Computed values

| Formula | Space group | Theory | Remark | Energy of mixing from VCo and VOs in the Pm-3m structure [meV/atom] |
|---|---|---|---|---|
| Co1 Os1 V2 | P4/mmm | RPA@PBEsol | doubtful: it includes the strain energy of another functional's geometry | -25.88 |
| V4Co3Os | Im-3m | OFR2 | doubtful: it includes the strain energy of another functional's geometry | -21.60 |